When EuAl₃AmO₇ (space group Cmm2) is calculated with r²SCAN, the magnitude of the spin contribution to the europium magnetic moment in the presence of SOC is 6.48 μ_B, the magnitude of the spin contribution to the americium magnetic moment in the presence of SOC is 5.60 μ_B and the total spin magnetization with SOC is 12.82 μB per formula unit.

We ran r²SCAN on UFeB₄ (space group Pbam) and found that its site-projected magnetic moment of U is 1.28 μ_B and its site-projected magnetic moment of Fe is 1.35 μ_B.

When FeCoNiIr (space group Pmmm) is calculated with r²SCAN, the interband contribution to ε_2 at 0.5 eV is 63, the interband contribution to ε_2 at 0.75 eV is 38, the interband contribution to ε_2 at 1 eV is 31, the interband contribution to ε_2 at 1.25 eV is 32, the interband contribution to ε_2 at 1.5 eV is 33 and the interband contribution to ε_2 at 2 eV is 32.

When Fe₅Rh₄Pt (space group P4/mmm) is calculated with r²SCAN, the magnitude of the spin contribution to the iron magnetic moment in the presence of SOC is 3.41 μ_B and the magnitude of the spin contribution to the rhodium magnetic moment in the presence of SOC is 1.08 μ_B.

We ran r²SCAN on BiCu₂O₄ (space group I4₁/a) and found that its single-crystal elastic constant C11 is 210 GPa, its single-crystal elastic constant C12 is 108 GPa, its single-crystal elastic constant C13 is 115 GPa, its single-crystal elastic constant C33 is 359 GPa, its single-crystal elastic constant C44 is 39.9 GPa and its single-crystal elastic constant C66 is 41.8 GPa.

When HgOs₂F₁₁ (space group C2/m) is calculated with r²SCAN, the ⟨V_Bader⟩(Hg) is 26.9 Å³, the ⟨V_Bader⟩(Os) is 10.6 Å³ and the ⟨V_Bader⟩(F) is 14.8 Å³.

When Mn₃GaC₂ (space group P6₃/mmc) is calculated with r²SCAN, the volume-specific absorption cross-section σ_abs/V of a small sphere in H₂O (400–700 nm) is 11 μm²/μm³ and the volume-specific absorption cross-section σ_abs/V of a small sphere in H₂O (700–1350 nm) is 4.2 μm²/μm³.

We ran r²SCAN on ErHg₃ (space group P6₃/mmc) and found that its volume-specific absorption cross-section σ_abs/V of a small sphere in H₂O (400–700 nm) is 20 μm²/μm³ and its volume-specific absorption cross-section σ_abs/V of a small sphere in H₂O (700–1350 nm) is 3.1 μm²/μm³.

When Fr₂SnBrCl₅ (space group I4mm) is calculated with r2SCAN+rVV10, the distance between the nearest tin and chlorine atoms is 2.45 angstrom, the distance between the nearest tin and bromine atoms is 2.61 angstrom and the distance between the nearest francium and chlorine atoms is 3.71 angstrom.

When BaSrPtGa (space group R3m) is calculated with r2SCAN+rVV10, the EFG V_zz (Ba) is -6.71 ×10²¹ V/m², the Ba quadrupolar asymmetry parameter η_Q is 0.00, the absolute value of the nuclear quadrupole coupling constant of barium is 38.3 MHz, the highest Ba NQR frequency is 19.1 MHz, the EFG V_zz (Sr) is -0.42 ×10²¹ V/m² and the Sr quadrupolar asymmetry parameter η_Q is 0.00.

When KPuN2 (space group R-3m) is calculated with r²SCAN, the average volume per atom is 16.9 Å3/atom.

We ran r²SCAN on Ca₃Ag₃Sb₂As (space group P6̄2m) and found that its R(450 nm) is 48 %, its R(550 nm) is 46 %, its R(633 nm) is 40 % and its R(650 nm) is 40 %.

When K₃NaMg₂Sn₂ (space group Pm) is calculated with r²SCAN, the formation energy relative to the convex hull is 38 meV atom⁻¹, the cohesive energy E_c is 1.91 eV/atom, the D_calc is 2.38 g/cm³ and the E_form (SOC) is -0.220 eV/atom.

When Sc₆Zn₅Ge (space group Cmmm) is calculated with r²SCAN, the ⟨ε_2^inter⟩ (800–2500 nm) is 16.

We ran r²SCAN on Ni₅Pt₇ (space group C2) and found that its ΔE_f is -0.08 eV/atom.

When Ba₃CdSb₂O₉ (space group P3̄m1) is calculated with r²SCAN, the distance between the nearest antimony and oxygen atoms is 1.94 angstrom, the distance between the nearest cadmium and oxygen atoms is 2.24 angstrom and the distance between the nearest barium and oxygen atoms is 2.89 angstrom.

We ran r²SCAN on La₂Co₃RhAs₄ (space group P4̄m2) and found that its net magnetization is 0.00 μB/atom.

We ran r2SCAN+rVV10 on SrCa₂Sb₂ (space group P3̄m1) and found that its EFG V_zz (Sr) is 0.37 ×10²¹ V/m², its Sr quadrupolar asymmetry parameter η_Q is 0.00, its absolute value of the nuclear quadrupole coupling constant of strontium is 2.71 MHz, its highest Sr NQR frequency is 0.452 MHz, its EFG V_zz (Ca) is 0.81 ×10²¹ V/m² and its Ca quadrupolar asymmetry parameter η_Q is 0.00.

We ran r²SCAN on NbPd₂Cu (space group I4/mmm) and found that its distance between the nearest niobium and copper atoms is 2.74 angstrom and its nearest-neighbour spacing d(Pd–Pd) is 2.74 angstrom.

We ran r²SCAN on YMg₄Ir (space group Pmma) and found that its reflectance trough wavelength is 450 nm and its reflectance at the dip is 50 %.

We ran HSE06 on Ag2PdAuI6 (space group P-1) and found that its calculated minimum direct band gap is 0.65 eV.

We ran r2SCAN+rVV10 on C₆H₄N₄O₂Zn (space group P2₁2₁2₁) and found that its EFG V_zz (Zn) is 0.82 ×10²¹ V/m², its Zn quadrupolar asymmetry parameter η_Q is 0.96, its absolute value of the nuclear quadrupole coupling constant of zinc is 2.41 MHz and its highest Zn NQR frequency is 0.642 MHz.

We ran r²SCAN on SrCu₂F₈ (space group I4̄) and found that its single-crystal elastic constant C16 is -4.4 GPa.

We ran r²SCAN on Mg2Ir3P (space group R-3m) and found that its reflectance trough wavelength is 530 nm and its reflectance at the dip is 55 %.